Computed values

[Ga(C6H15NO3)(H2O)5]3+ cation in aqueous media, octahedral, singlet, ligand bound by 1 alcohol O, protonated at alcohol O ×2 and amine N; ligand, in any protonation state: triethanolamine by B3LYP-D4/C-PCM with no outer waters => Ga–O bond length to the ligand's alcohol group 1.850 angstrom, shortest Ga–OH2 bond length 2.002 angstrom, longest Ga–OH2 bond length 2.059 angstrom